Formula  Symmetry  Case  Functional  net spin magnetic moment per cell [Bohr magnetons]  Largest atomic spin magnetic moment [Bohr magnetons]
β-Ga₂O₃  C2/m, No. 12  Ni replacing Ga (Ni_{Ga}) (6-fold site), 12.5% Ni  DFT-r2SCAN  1  0.886